{"formula": "GdAuAl₃", "sg": "P4/nmm", "xc": "r2SCAN", "E_f [eV/atom]": -0.62}
{"formula": "Bi₂CdSe₄", "sg": "C2/m", "xc": "r2SCAN+rVV10", "remark": "the crystal is unstable", "exothermicity of the O₂ uptake reaction [eV per molecule]": 3.42}
{"formula": "DyCoB₂", "sg": "Pnma", "xc": "PBE", "bulk modulus K [GPa]": 165}
{"formula": "Li₅Mg₂Cd₃P₅", "sg": "I-4m2", "xc": "r2SCAN", "G [GPa]": 42, "Young's modulus E [GPa]": 102}
{"formula": "rutile ZnF₂", "experiment": "density 4.95 g/cm³ (298 K), cohesive energy 3.63 eV per atom (heats of formation)", "xc": "r2SCAN", "D_calc [g/cc]": 4.96, "energy relative to competing phases [meV per atom]": -2559, "cohesive energy [eV/atom]": 3.67}
{"formula": "MoOCl3", "sg": "P21/c", "xc": "r2SCAN+rVV10", "magnetic moment per atom [μB per atom]": 0.00}
{"formula": "Lu(IO₃)(SO₄)", "sg": "P-1", "xc": "r2SCAN+rVV10", "E_f [eV/atom]": -1.75}
{"formula": "Li₂Mg(CO₃)₂", "sg": "P-3", "xc": "PBE0", "E_f [eV/atom]": -2.00}